F loss from SiFI2* to give SiI2* and F* on the Si-terminated (10-11) facet of hexagonal-phase MoSi2 by harmonic transition-state theory on optB88-vdW//rev-vdW-DF2 (remark: the same calculation in rev-vdW-DF2 missed its lab check on barriers; the surface itself rearranges) => log10 of the backward rate constant in s⁻¹ (300 °C, per site at unit coverages) 4.1